Calculations on a Si vacancy with added H near the interface of SiO2 on Si(001) (model 3) (at a depth of 3.4 Å in the Si from interface 1) with HSE06 (remark: one site in one model; a nearby site is lower; a lower state of another sort isn't counted; includes a wider rearrangement of the stack; its rebonding leaves an atom further out short of a bond; not checked against measurements) yield a binding energy (positive if bound) relative to interstitial H 8.3 Å into the Si (Fermi level at mid-gap of Si) of 2.05 eV.